Simulation summary

[DFT (PBEsol)] Y2Cu2Ga in Cmmm: lowest zone-center optical phonon frequency (negative if imaginary) = 89.82 cm^-1
[HISS] AlN in Fm-3m, -3.6% biaxial strain in the (001) plane: computed Eg = 6.7 eV; vs observed: unstrained AlN (hexagonal, P63mc): band gap = 6.0 eV
[HSE06 hybrid DFT] orthorhombic Ti3Zr in Cmmm (remark: doubtful: it includes the strain energy of another functional's geometry): enthalpy of formation = 0.2 eV per atom
[BLYP] orthorhombic Ti4PtZn in Cmmm: computed Eg = 0.0 eV
[r2SCAN meta-GGA] cubic ScFe in Pm-3m: total magnetic moment per atom = 0.8 μB per atom
[r2SCAN+D3(BJ)] monoclinic Bi2Sb2SeSTe4 in P2/m: enthalpy of formation = -0.3 eV per atom
[r2SCAN+D4] monoclinic Sb4O4SeS in Pm: relative permittivity εr (electronic contribution, averaged over directions) = 5.509, direction-averaged n(0) = 2.347
[rVV10] monoclinic NaTaOCl4 in C2 (remark: without LO-TO splitting): highest Γ-point phonon frequency = 483 cm^-1